Relaxed structures from a DFT study of these cases:
- interstitial H in TiSi (Pnma)
- interstitial H next to a vacancy of Ti in TiSi (Pnma)
- off-center H on Si's site in TiSi (Pnma)

They can include metastable forms and reference structures, such as a clean host or a free molecule. Learned potentials proposed many of the starting structures, and made any amorphous part.

A periodic cell (HSi96Ti96), relaxed in r2SCAN:
193
Lattice="0 -10.8938 9.9812 0 10.8938 9.9812 -13.0156 0 -9.9812" pbc="T T T"
Si -12.728 -2.723 -6.764
Ti -10.906 -0.907 -6.847
Si -12.729 0.908 -6.764
Si -9.47 0.908 -5.717
Ti -11.87 -2.722 -4.351
Ti -11.869 0.908 -4.352
Ti -11.87 4.538 -4.351
Si -10.046 -0.907 -4.27
Si -10.046 2.723 -4.27
Si -6.793 -0.909 -3.215
Ti -8.616 -2.724 -3.136
Ti -8.615 0.908 -3.136
Ti -10.906 -4.542 -1.854
Ti -10.906 -0.908 -1.856
Ti -4.399 -0.908 -1.854
Ti -10.906 2.724 -1.856
Ti -10.906 6.358 -1.854
Si -12.735 -6.352 -1.773
Si -12.728 -2.724 -1.773
Si -6.223 -2.725 -1.77
Si -12.729 0.908 -1.773
Si -6.222 0.908 -1.773
Si -12.728 4.539 -1.773
Si -12.735 8.167 -1.773
Si -9.468 -6.361 -0.72
Si -9.475 -2.725 -0.722
Si -9.476 0.908 -0.723
Si -2.968 0.908 -0.722
Si -9.475 4.541 -0.722
Ti -7.652 -4.543 -0.637
Ti -7.654 -0.907 -0.641
Ti -7.654 2.723 -0.641
Ti -11.876 -9.986 0.641
Ti -11.869 -6.356 0.638
Ti -11.87 -2.724 0.64
Ti -5.362 -2.724 0.641
Ti -11.872 0.908 0.64
Ti -5.363 0.908 0.639
Ti -11.87 4.539 0.64
Ti -5.362 4.54 0.641
Ti -11.869 8.172 0.638
Si -10.047 -8.174 0.722
Si -10.046 -4.541 0.722
Si -10.048 -0.908 0.721
Si -3.539 -0.908 0.722
Si -10.048 2.724 0.721
Si -3.539 2.724 0.722
Si -10.046 6.356 0.722
Si -6.793 -4.538 1.775
Si -6.794 -0.908 1.771
Si -0.286 -0.909 1.774
Si -6.794 2.724 1.771
Si -6.793 6.353 1.775
Ti -8.614 -6.355 1.858
Ti -8.617 -2.723 1.856
Ti -2.108 -2.724 1.856
Ti -8.617 0.908 1.854
Ti -2.108 0.908 1.854
Ti -8.617 4.539 1.856
Ti -8.614 8.171 1.858
Ti -10.906 -8.171 3.134
Ti -10.906 -4.539 3.135
Ti -4.395 -4.533 3.136
Ti -10.908 -0.908 3.134
Ti -4.399 -0.907 3.135
Ti -10.908 2.723 3.134
Ti -4.399 2.722 3.135
Ti -4.395 6.348 3.136
Ti -10.906 6.355 3.135
Si -12.728 -6.355 3.217
Si -6.213 -6.338 3.234
Si -12.73 -2.724 3.217
Si -6.222 -2.721 3.218
Si -12.73 0.908 3.217
Si -6.224 0.908 3.211
Si -12.73 4.54 3.217
Si -6.222 4.537 3.218
Si -6.213 8.153 3.234
Si -9.475 -6.354 4.269
Si -2.967 -6.352 4.271
Si -9.478 -2.723 4.268
Si -2.966 -2.721 4.27
Ti -7.655 -0.907 4.346
Si -9.477 0.908 4.267
Si -2.965 0.908 4.267
Ti -7.655 2.723 4.346
Si -9.478 4.538 4.268
Si -2.966 4.536 4.27
Si -9.475 8.169 4.269
Ti -7.65 -8.166 4.354
Ti -7.655 -4.534 4.354
Ti -1.145 -4.538 4.35
Ti -1.143 -0.908 4.351
Ti -1.143 2.723 4.351
Ti -7.655 6.349 4.354
Ti -7.65 9.982 4.354
Ti -5.363 -9.986 5.632
Ti -5.36 -6.353 5.638
Ti -11.872 -2.723 5.631
Ti -5.362 -2.724 5.632
Ti -11.874 0.908 5.629
Ti -5.364 0.908 5.616
Ti -11.872 4.539 5.631
Ti -5.362 4.539 5.632
Ti -5.36 8.168 5.638
Si -3.539 -8.169 5.714
Si -10.049 -4.539 5.713
Si -3.538 -4.536 5.714
Si -10.049 -0.907 5.711
Si -3.54 -0.906 5.713
Si -10.049 2.722 5.711
Si -3.54 2.722 5.713
Si -10.049 6.355 5.713
Si -3.538 6.352 5.714
Si -6.793 -8.169 6.766
Ti -8.616 -6.354 6.846
Ti -2.11 -6.352 6.847
Si -6.795 -4.537 6.768
Si -0.286 -4.537 6.763
Ti -8.62 -2.724 6.844
Ti -2.108 -2.721 6.848
Si -6.796 -0.915 6.754
Si -0.285 -0.907 6.764
Ti -8.611 0.908 6.849
Ti -2.109 0.908 6.846
Si -6.796 2.73 6.754
Si -0.285 2.723 6.764
Ti -8.62 4.54 6.844
Ti -2.108 4.537 6.848
Si -6.795 6.353 6.768
Si -0.286 6.353 6.763
Ti -2.11 8.168 6.847
Ti -4.399 -8.17 8.127
Ti -4.401 -4.536 8.128
Ti -10.916 -0.922 8.12
Ti -4.4 -0.912 8.128
Si -6.19 0.908 8.148
Ti -10.916 2.738 8.12
Ti -4.4 2.727 8.128
Ti -4.401 6.352 8.128
Si -6.223 -6.353 8.211
Si -6.227 -2.718 8.212
Si -12.732 0.908 8.206
Si -6.227 4.534 8.212
Si -9.539 0.908 9.225
Ti -1.145 -8.17 9.341
Si -2.968 -6.354 9.259
Ti -7.652 -4.535 9.344
Ti -1.146 -4.537 9.342
Si -9.468 -2.717 9.261
Si -2.968 -2.723 9.262
Ti -1.145 -0.908 9.341
Si -2.967 0.908 9.26
Ti -1.145 2.724 9.341
Si -2.968 4.539 9.262
Ti -1.146 6.353 9.342
Si -2.968 8.17 9.259
Ti -1.145 9.986 9.341
Ti -7.647 -0.867 9.351
Ti -7.647 2.682 9.351
H -7.327 0.908 10.268
Ti -5.362 -2.722 10.623
Ti -5.395 0.908 10.607
Ti -5.362 4.537 10.623
Si -3.539 -4.539 10.704
Si -10.047 -0.904 10.703
Si -3.543 -0.905 10.704
Si -3.543 2.721 10.704
Si -3.539 6.355 10.704
Si -0.286 -8.169 11.755
Ti -2.108 -6.355 11.837
Si -0.285 -4.539 11.754
Ti -2.11 -2.724 11.838
Si -6.775 -0.94 11.795
Si -0.287 -0.908 11.754
Ti -8.595 0.908 11.814
Ti -2.11 0.908 11.84
Si -0.287 2.724 11.754
Si -6.775 2.755 11.795
Ti -2.11 4.539 11.838
Si -0.285 6.355 11.754
Ti -4.395 -0.911 13.12
Ti -4.395 2.726 13.12
Si -6.22 0.908 13.197
Ti -1.145 -4.54 14.331
Si -2.967 -2.726 14.252
Ti -1.146 -0.908 14.331
Si -2.968 0.908 14.252
Ti -1.146 2.724 14.331
Si -3.539 -0.909 15.695
Si -0.29 -0.909 16.744
Si -0.29 2.724 16.744
Ti -2.11 0.908 16.828

A periodic cell (HSi96Ti95), relaxed in r2SCAN:
192
Lattice="0 -10.8938 9.9812 0 10.8938 9.9812 -13.0156 0 -9.9812" pbc="T T T"
Ti -10.927 -0.839 -6.854
Si -12.72 -2.712 -6.77
Si -12.813 0.908 -6.726
Si -9.414 0.908 -5.723
Ti -11.87 -2.713 -4.352
Ti -11.87 4.529 -4.352
Si -10.045 -0.89 -4.268
Ti -11.871 0.908 -4.348
Si -10.045 2.705 -4.268
Si -6.79 -0.902 -3.21
Ti -8.618 -2.714 -3.143
Ti -8.623 0.908 -3.113
Ti -10.909 -4.53 -1.86
Ti -10.911 -0.905 -1.85
Ti -4.397 -0.91 -1.854
Ti -10.911 2.721 -1.85
Ti -10.909 6.346 -1.86
Si -12.725 -6.353 -1.775
Si -12.734 -2.721 -1.776
Si -6.222 -2.724 -1.773
Si -12.735 0.908 -1.77
Si -6.217 0.908 -1.766
Si -12.734 4.536 -1.776
Si -12.725 8.168 -1.775
Si -9.489 -6.352 -0.723
Si -9.476 -2.722 -0.725
Si -9.478 0.908 -0.712
Si -2.968 0.908 -0.721
Si -9.476 4.538 -0.725
Ti -7.656 -4.545 -0.64
Ti -7.653 -0.908 -0.638
Ti -7.653 2.724 -0.638
Ti -11.86 -6.368 0.631
Ti -11.872 -2.723 0.636
Ti -5.361 -2.722 0.639
Ti -11.87 0.908 0.642
Ti -5.361 0.908 0.643
Ti -11.872 4.538 0.636
Ti -5.361 4.538 0.639
Ti -11.86 8.184 0.631
Ti -11.838 -9.986 0.682
Si -9.947 -8.188 0.733
Si -10.053 -4.538 0.718
Si -10.047 -0.91 0.725
Si -3.54 -0.91 0.721
Si -10.047 2.726 0.725
Si -3.54 2.725 0.721
Si -10.053 6.353 0.718
Si -6.784 -4.539 1.769
Si -6.793 -0.909 1.774
Si -0.29 -0.902 1.772
Si -6.793 2.724 1.774
Si -6.784 6.355 1.769
Ti -8.61 -6.338 1.85
Ti -8.615 -2.728 1.852
Ti -2.108 -2.723 1.859
Ti -8.616 0.908 1.856
Ti -2.119 0.908 1.852
Ti -8.615 4.543 1.852
Ti -8.61 8.153 1.85
H -10.564 -9.986 2.143
Ti -10.927 -8.239 3.128
Ti -10.907 -4.548 3.133
Ti -4.4 -4.544 3.136
Ti -10.906 -0.911 3.137
Ti -4.401 -0.91 3.136
Ti -10.906 2.727 3.137
Ti -4.401 2.726 3.136
Ti -10.907 6.364 3.133
Ti -4.4 6.359 3.136
Si -12.72 -6.366 3.211
Si -6.221 -6.375 3.185
Si -12.727 -2.729 3.215
Si -6.224 -2.728 3.217
Si -12.728 0.908 3.22
Si -6.224 0.908 3.219
Si -12.727 4.545 3.215
Si -6.224 4.544 3.217
Si -6.221 8.191 3.185
Si -9.486 -6.374 4.254
Si -2.965 -6.358 4.265
Ti -7.654 -4.557 4.343
Ti -1.144 -4.535 4.348
Si -9.474 -2.73 4.267
Si -2.976 -2.731 4.269
Ti -7.654 -0.911 4.349
Si -9.476 0.908 4.268
Si -2.975 0.908 4.272
Ti -7.654 2.727 4.349
Si -9.474 4.546 4.267
Si -2.976 4.546 4.269
Ti -7.654 6.373 4.343
Si -9.486 8.19 4.254
Ti -7.639 -8.154 4.375
Ti -1.162 -0.928 4.357
Ti -1.162 2.743 4.357
Ti -7.639 9.97 4.375
Ti -5.354 -9.986 5.629
Ti -5.369 -6.364 5.619
Ti -11.867 -2.727 5.63
Ti -5.363 -2.73 5.627
Ti -11.868 0.908 5.632
Ti -5.364 0.908 5.629
Ti -11.867 4.542 5.63
Ti -5.363 4.546 5.627
Ti -5.369 8.179 5.619
Si -3.534 -8.172 5.713
Si -10.046 -4.55 5.706
Si -3.543 -4.546 5.712
Si -10.046 -0.911 5.712
Si -3.546 -0.911 5.713
Si -10.046 2.727 5.712
Si -3.546 2.726 5.713
Si -10.046 6.366 5.706
Si -3.543 6.361 5.712
Si -6.79 -8.176 6.771
Ti -8.618 -6.364 6.838
Ti -2.104 -6.357 6.845
Si -6.795 -4.544 6.759
Si -0.285 -4.537 6.762
Ti -8.618 -2.727 6.846
Ti -2.112 -2.725 6.845
Si -6.792 -0.908 6.761
Si -0.291 -0.905 6.765
Ti -8.62 0.908 6.842
Ti -2.116 0.908 6.849
Si -6.792 2.724 6.761
Si -0.291 2.72 6.765
Ti -8.618 4.542 6.846
Ti -2.112 4.541 6.845
Si -6.795 6.36 6.759
Si -0.285 6.353 6.762
Ti -2.104 8.172 6.845
Ti -4.397 -8.169 8.127
Ti -4.398 -4.541 8.126
Ti -10.905 -0.904 8.126
Ti -4.401 -0.907 8.127
Ti -10.905 2.72 8.126
Ti -4.401 2.723 8.127
Ti -4.398 6.357 8.126
Si -6.222 -6.354 8.208
Si -6.218 -2.729 8.204
Si -12.716 0.908 8.222
Si -6.224 0.908 8.216
Si -6.218 4.545 8.204
Ti -1.143 -8.171 9.34
Si -2.965 -6.354 9.261
Ti -7.656 -4.534 9.341
Ti -1.145 -4.539 9.34
Si -9.489 -2.726 9.259
Si -2.971 -2.723 9.261
Ti -7.644 -0.931 9.315
Ti -1.149 -0.907 9.343
Si -9.44 0.908 9.269
Si -2.972 0.908 9.264
Ti -7.644 2.747 9.315
Ti -1.149 2.723 9.343
Si -2.971 4.538 9.261
Ti -1.145 6.355 9.34
Si -2.965 8.17 9.261
Ti -1.143 9.987 9.34
Ti -5.365 -2.713 10.626
Ti -5.358 0.908 10.628
Ti -5.365 4.528 10.626
Si -3.542 -4.536 10.704
Si -9.947 -0.89 10.714
Si -3.545 -0.907 10.707
Si -3.545 2.723 10.707
Si -3.542 6.351 10.704
Si -0.29 -8.176 11.753
Ti -2.108 -6.355 11.84
Si -0.28 -4.546 11.75
Ti -2.105 -2.723 11.835
Si -6.896 -0.853 11.768
Si -0.284 -0.908 11.757
Ti -2.111 0.908 11.838
Si -6.896 2.669 11.768
Si -0.284 2.724 11.757
Ti -2.105 4.539 11.835
Si -0.28 6.362 11.75
Ti -4.392 -0.897 13.117
Ti -4.392 2.712 13.117
Si -6.26 0.908 13.205
Si -2.965 -2.72 14.247
Ti -1.144 -4.543 14.329
Ti -1.138 -0.912 14.334
Si -2.955 0.908 14.251
Ti -1.138 2.728 14.334
Si -3.534 -0.906 15.694
Si -0.278 -0.906 16.749
Si -0.278 2.722 16.749
Ti -2.101 0.908 16.832

A periodic cell (HSi96Ti95), relaxed in r2SCAN:
192
Lattice="0 -10.8938 9.9812 0 10.8938 9.9812 -13.0156 0 -9.9812" pbc="T T T"
Si -12.73 -2.722 -6.763
Ti -10.889 -0.924 -6.843
Si -12.721 0.902 -6.769
Si -9.464 0.93 -5.745
Ti -11.868 4.534 -4.354
Ti -11.876 -2.721 -4.345
Si -10.046 -0.89 -4.27
Ti -11.871 0.91 -4.342
Si -10.048 2.715 -4.258
Si -6.802 -0.907 -3.223
Ti -8.622 -2.728 -3.126
Ti -8.624 0.911 -3.127
Ti -4.402 -0.91 -1.857
Ti -10.905 6.354 -1.853
Si -12.729 -6.359 -1.771
Ti -10.914 -4.54 -1.842
Si -12.734 -2.724 -1.772
Si -6.226 -2.726 -1.773
Ti -10.909 -0.909 -1.85
Si -12.731 0.909 -1.769
Si -6.224 0.905 -1.773
Ti -10.91 2.725 -1.845
Si -12.73 4.541 -1.774
Si -12.725 8.171 -1.774
Si -9.499 -6.374 -0.696
Si -9.478 -2.727 -0.716
Si -9.477 0.908 -0.716
Si -2.97 0.906 -0.723
Si -9.474 4.544 -0.718
Ti -7.66 -4.551 -0.638
Ti -7.655 -0.911 -0.64
Ti -7.653 2.725 -0.64
Ti -11.875 -9.982 0.635
Ti -11.861 -6.37 0.639
Ti -11.871 -2.724 0.64
Ti -5.362 -2.722 0.639
Ti -11.868 0.909 0.642
Ti -5.364 0.908 0.64
Ti -11.868 4.542 0.64
Ti -5.363 4.54 0.641
Ti -11.861 8.18 0.637
Si -10.053 -4.542 0.726
Si -10.047 -0.909 0.725
Si -3.539 -0.908 0.721
Si -10.045 2.727 0.726
Si -3.54 2.723 0.722
Si -10.046 6.364 0.725
Si -9.95 -8.236 0.785
Si -6.785 -4.54 1.771
Si -6.794 -0.909 1.773
Si -0.286 -0.91 1.772
Si -6.796 2.727 1.774
Si -6.794 6.363 1.775
Ti -8.613 -6.338 1.858
Ti -8.615 -2.727 1.854
Ti -2.109 -2.724 1.856
Ti -8.615 0.908 1.855
Ti -2.106 0.906 1.854
Ti -8.617 4.55 1.858
Ti -8.627 8.212 1.883
H -8.95 9.872 2.798
Ti -10.91 -4.544 3.138
Ti -4.398 -4.541 3.136
Ti -10.906 -0.912 3.136
Ti -4.399 -0.91 3.135
Ti -10.907 2.727 3.137
Ti -4.401 2.725 3.135
Ti -10.91 6.361 3.14
Ti -4.401 6.356 3.135
Ti -10.936 -8.163 3.156
Si -12.736 -6.354 3.216
Si -6.222 -6.375 3.188
Si -12.73 -2.726 3.215
Si -6.222 -2.726 3.216
Si -12.73 0.908 3.218
Si -6.222 0.908 3.217
Si -12.73 4.541 3.215
Si -6.225 4.543 3.217
Si -6.217 8.188 3.195
Si -9.477 -6.359 4.265
Si -2.97 -6.36 4.265
Ti -7.65 -4.551 4.347
Si -9.473 -2.728 4.27
Si -2.967 -2.726 4.269
Ti -7.652 -0.91 4.35
Si -9.476 0.908 4.264
Si -2.968 0.908 4.268
Si -9.475 4.54 4.274
Si -2.968 4.541 4.269
Si -9.505 8.129 4.327
Ti -7.682 9.962 4.337
Ti -7.647 -8.157 4.373
Ti -1.145 -4.541 4.351
Ti -1.144 -0.908 4.353
Ti -7.653 2.725 4.351
Ti -1.145 2.722 4.35
Ti -7.653 6.367 4.351
Ti -5.36 -9.988 5.626
Ti -5.371 -6.36 5.621
Ti -11.868 -2.725 5.628
Ti -5.36 -2.727 5.628
Ti -11.871 0.906 5.628
Ti -5.358 0.908 5.628
Ti -11.876 4.532 5.63
Ti -5.362 4.544 5.627
Ti -5.37 8.174 5.623
Si -3.54 -8.173 5.712
Si -10.044 -4.543 5.714
Si -3.542 -4.544 5.711
Si -10.046 -0.909 5.709
Si -3.538 -0.909 5.711
Si -10.049 2.722 5.714
Si -3.538 2.725 5.71
Si -10.058 6.335 5.74
Si -3.542 6.358 5.711
Si -6.792 -8.173 6.769
Ti -8.616 -6.356 6.847
Ti -2.109 -6.358 6.845
Si -6.793 -4.538 6.762
Si -0.287 -4.542 6.767
Ti -2.109 -2.726 6.845
Si -6.79 -0.906 6.761
Si -0.288 -0.906 6.767
Ti -8.616 0.909 6.833
Ti -2.108 0.908 6.845
Si -6.788 2.722 6.76
Si -0.286 2.724 6.766
Ti -2.108 4.542 6.844
Si -6.797 6.353 6.764
Si -0.284 6.356 6.763
Ti -2.108 8.171 6.845
Ti -8.618 -2.721 6.853
Ti -8.618 4.53 6.86
Ti -4.401 -8.172 8.126
Ti -4.397 -4.539 8.126
Ti -10.907 -0.899 8.117
Ti -4.395 -0.905 8.124
Ti -10.91 2.714 8.129
Ti -4.396 2.722 8.125
Ti -4.399 6.357 8.126
Si -6.223 -6.351 8.209
Si -6.217 -2.722 8.207
Si -12.725 0.905 8.209
Si -6.221 0.908 8.217
Si -6.216 4.541 8.208
Ti -1.143 -8.176 9.343
Si -2.968 -6.357 9.26
Ti -7.655 -4.526 9.34
Ti -1.147 -4.542 9.34
Si -9.494 -2.711 9.274
Si -2.967 -2.723 9.259
Ti -7.651 -0.923 9.321
Ti -1.145 -0.907 9.343
Si -9.442 0.917 9.255
Si -2.965 0.91 9.262
Ti -7.646 2.745 9.317
Ti -1.144 2.726 9.342
Si -2.968 4.541 9.259
Ti -1.144 6.358 9.341
Si -2.967 8.171 9.26
Ti -1.142 9.988 9.341
Ti -5.357 -2.725 10.625
Ti -5.343 0.922 10.62
Ti -5.363 4.528 10.628
Si -3.54 -4.538 10.703
Si -3.541 -0.907 10.704
Si -9.99 -0.847 10.703
Si -3.537 2.727 10.706
Si -3.543 6.352 10.703
Si -0.284 -4.544 11.75
Si -6.823 -0.857 11.735
Si -0.288 -8.171 11.757
Ti -2.111 -6.355 11.838
Ti -2.107 -2.723 11.835
Si -0.285 -0.907 11.756
Ti -2.113 0.908 11.837
Si -6.897 2.672 11.766
Si -0.284 2.724 11.755
Ti -2.105 4.541 11.836
Si -0.283 6.36 11.752
Ti -4.392 -0.897 13.116
Ti -4.394 2.712 13.114
Si -6.267 0.906 13.202
Si -2.969 -2.72 14.247
Ti -1.147 -4.538 14.331
Ti -1.143 -0.911 14.332
Si -2.96 0.908 14.251
Ti -1.142 2.726 14.333
Si -3.54 -0.907 15.692
Si -0.284 -0.908 16.745
Si -0.285 2.72 16.748
Ti -2.107 0.906 16.829

A periodic cell (HSi95Ti96), relaxed in r2SCAN:
192
Lattice="0 -10.8938 9.9812 0 10.8938 9.9812 -13.0156 0 -9.9812" pbc="T T T"
Ti -10.863 -0.818 -6.851
Si -12.706 -2.701 -6.761
Si -12.724 0.908 -6.738
Si -9.995 -0.798 -4.356
Si -9.995 2.613 -4.356
Ti -11.848 -2.686 -4.34
Ti -11.906 0.908 -4.335
Ti -11.848 4.502 -4.34
Si -6.789 -0.908 -3.212
Ti -8.626 -2.705 -3.141
Ti -8.595 0.908 -3.104
Ti -10.905 -4.532 -1.859
Ti -10.898 -0.907 -1.879
Ti -4.395 -0.909 -1.852
Ti -10.898 2.723 -1.879
Ti -10.905 6.347 -1.859
Si -12.728 -6.349 -1.776
Si -12.727 -2.717 -1.771
Si -6.221 -2.723 -1.772
Si -12.729 0.908 -1.769
Si -6.216 0.908 -1.77
Si -12.727 4.533 -1.771
Si -12.728 8.165 -1.776
Si -9.475 -6.352 -0.726
Si -9.478 -2.722 -0.724
Si -9.483 0.908 -0.722
Si -2.964 0.908 -0.72
Si -9.478 4.537 -0.724
Ti -7.654 -4.536 -0.642
Ti -7.653 -0.905 -0.641
Ti -7.653 2.721 -0.641
Ti -11.878 -9.986 0.622
Ti -11.868 -6.361 0.642
Ti -11.871 -2.728 0.643
Ti -5.361 -2.724 0.643
Ti -11.874 0.908 0.644
Ti -5.359 0.908 0.643
Ti -11.871 4.543 0.643
Ti -5.361 4.54 0.643
Ti -11.868 8.176 0.642
Si -10.046 -8.17 0.704
Si -10.046 -4.542 0.722
Si -10.052 -0.909 0.717
Si -3.537 -0.909 0.724
Si -10.052 2.724 0.717
Si -3.537 2.724 0.724
Si -10.046 6.358 0.722
Si -6.797 -4.543 1.774
Si -6.796 -0.909 1.773
Si -0.274 -0.898 1.78
Si -6.796 2.725 1.773
Si -6.797 6.359 1.774
Ti -8.618 -6.368 1.86
Ti -8.619 -2.727 1.854
Ti -2.1 -2.718 1.858
Ti -8.619 0.908 1.852
Ti -2.11 0.908 1.858
Ti -8.619 4.542 1.854
Ti -8.618 8.183 1.86
Ti -10.863 -8.261 3.13
Ti -10.902 -4.556 3.138
Ti -4.403 -4.541 3.135
Ti -10.907 -0.911 3.133
Ti -4.402 -0.909 3.136
Ti -10.907 2.727 3.133
Ti -4.402 2.724 3.136
Ti -10.902 6.371 3.138
Ti -4.403 6.356 3.135
H -9.837 -9.986 3.241
Si -12.706 -6.377 3.22
Si -6.221 -6.359 3.221
Si -12.727 -2.73 3.218
Si -6.227 -2.727 3.218
Si -12.73 0.908 3.217
Si -6.226 0.908 3.217
Si -12.727 4.546 3.218
Si -6.227 4.543 3.218
Si -6.221 8.175 3.221
Si -9.49 -6.394 4.278
Si -2.97 -6.356 4.267
Ti -7.663 -4.555 4.348
Ti -1.144 -4.53 4.347
Si -9.478 -2.729 4.267
Si -2.971 -2.723 4.27
Ti -7.656 -0.911 4.35
Si -9.477 0.908 4.264
Si -2.975 0.908 4.271
Ti -7.656 2.727 4.35
Si -9.478 4.545 4.267
Si -2.971 4.538 4.27
Ti -7.663 6.371 4.348
Si -9.49 8.209 4.278
Ti -7.637 -8.147 4.363
Ti -1.152 -0.905 4.353
Ti -1.152 2.721 4.353
Ti -7.637 9.962 4.363
Ti -5.373 -9.986 5.628
Ti -5.363 -6.357 5.63
Ti -11.868 -2.732 5.63
Ti -5.365 -2.727 5.631
Ti -11.871 0.908 5.627
Ti -5.366 0.908 5.63
Ti -11.868 4.547 5.63
Ti -5.365 4.542 5.631
Ti -5.363 8.172 5.63
Si -3.539 -8.171 5.713
Si -10.047 -4.552 5.707
Si -3.541 -4.54 5.711
Si -10.048 -0.91 5.707
Si -3.545 -0.909 5.715
Si -10.048 2.726 5.707
Si -3.545 2.724 5.715
Si -10.047 6.367 5.707
Si -3.541 6.355 5.711
Si -6.789 -8.17 6.769
Ti -8.626 -6.373 6.84
Ti -2.106 -6.35 6.843
Si -6.799 -4.545 6.763
Si -0.279 -4.527 6.759
Ti -8.618 -2.727 6.841
Ti -2.111 -2.723 6.848
Si -6.795 -0.909 6.763
Si -0.295 -0.905 6.769
Ti -8.615 0.908 6.835
Si -6.795 2.725 6.763
Si -0.295 2.72 6.769
Ti -8.618 4.543 6.841
Ti -2.111 4.539 6.848
Si -0.279 6.342 6.759
Si -6.799 6.361 6.763
Ti -2.106 8.166 6.843
Ti -2.119 0.908 6.854
Ti -4.395 -8.169 8.129
Ti -4.398 -4.539 8.127
Ti -10.908 -0.911 8.118
Ti -4.401 -0.909 8.129
Ti -10.908 2.727 8.118
Ti -4.401 2.725 8.129
Ti -4.398 6.355 8.127
Si -6.221 -6.355 8.209
Si -6.225 -2.726 8.206
Si -12.73 0.908 8.199
Si -6.223 0.908 8.209
Si -6.225 4.542 8.206
Si -9.477 0.908 9.242
Ti -1.14 -8.17 9.343
Si -2.964 -6.354 9.259
Ti -7.654 -4.542 9.34
Ti -1.14 -4.537 9.343
Si -9.475 -2.726 9.255
Si -2.968 -2.724 9.262
Ti -7.655 -0.907 9.337
Ti -1.149 -0.907 9.346
Si -2.973 0.908 9.265
Ti -7.655 2.723 9.337
Ti -1.149 2.723 9.346
Si -2.968 4.54 9.262
Ti -1.14 6.353 9.343
Si -2.964 8.169 9.259
Ti -1.14 9.986 9.343
Ti -5.364 -2.725 10.621
Ti -5.365 0.908 10.625
Ti -5.364 4.541 10.621
Si -3.537 -4.541 10.705
Si -10.046 -0.908 10.685
Si -3.542 -0.909 10.707
Si -3.542 2.725 10.707
Si -3.537 6.357 10.705
Si -0.274 -8.18 11.761
Ti -2.1 -6.36 11.839
Si -0.279 -4.549 11.761
Ti -2.104 -2.729 11.837
Si -6.798 -0.905 11.754
Si -0.286 -0.911 11.757
Ti -8.636 0.908 11.807
Ti -2.109 0.908 11.838
Si -6.798 2.721 11.754
Si -0.286 2.726 11.757
Ti -2.104 4.544 11.837
Si -0.279 6.365 11.761
Ti -4.409 -0.897 13.117
Ti -4.409 2.712 13.117
Si -6.277 0.908 13.215
Si -2.97 -2.723 14.248
Ti -1.144 -4.548 14.329
Ti -1.145 -0.91 14.331
Si -2.971 0.908 14.25
Ti -1.145 2.725 14.331
Si -3.539 -0.907 15.694
Si -0.285 -0.912 16.743
Si -0.285 2.728 16.743
Ti -2.107 0.908 16.827
